PBEsol ΔSCF on r²SCAN+rVV10 geometries gives a Ga atom (in C4H10Ga; bonded to 2 C, and to 2 O of the surface) of reacted GaEt3 (split into C4H10Ga (on O) and C2H5 (on Ga)) on pristine surface of amorphous InGaZnO₄ (0.86 nm⁻² coverage) (remark: its lab check passed, but had no case like this; one small patch, and a learned potential made the glass; other products may be lower) a core-level Ga 2p3/2 binding-energy shift (relative to the substrate's own line) of -0.72 eV.